At the r²SCAN level, Sr3PdPt8 (space group R-3m) shows a resistivity–mean free path product along the worst axis of 31.0 ×10⁻¹⁶ Ω m².
According to r²SCAN, SrPdGa (space group Pnma) has a resistivity–mean free path product along the worst axis of 23.0 ×10⁻¹⁶ Ω m².
At the r²SCAN level, Sr2Cu16Zn (space group R3m) shows a resistivity–mean free path product along the worst axis of 18.1 ×10⁻¹⁶ Ω m².
According to r²SCAN, Sr3Zn3Al (space group C2/m) has a resistivity–mean free path product along the worst axis of 56.0 ×10⁻¹⁶ Ω m² and a transport spin polarisation of 3 %.